Crystal & Space group & Functional & K$_0$ [GPa] \\
\hline
monoclinic Ge$_3$SiO$_8$ & C2/m & rigid-ion Morse (force field) & 287 \\
cubic In$_4$SeS$_3$ & Pm$\bar{3}$m & LDA & 69 \\
Bi4O4TeSe & Cmmm & r2SCAN & 83 \\
A15 Mo$_3$Al & Pm$\bar{3}$n & LDA & 248 \\
tetragonal zinc aluminum gallium selenide (ZnAlGaSe$_4$) & I$\bar{4}$ & PBE & 37 \\
monoclinic Ca$_2$Mg$_4$AsN$_3$ & Cm & PET-MAD-S 1.6 (machine-learned potential) & 82 \\
monoclinic Ba$_4$I$_7$Cl & Pm & LDA & 29 \\
monoclinic hafnium titanium nitride (HfTiN$_2$) & C2/m & PET-OMAD-S (machine-learned potential) & 261 \\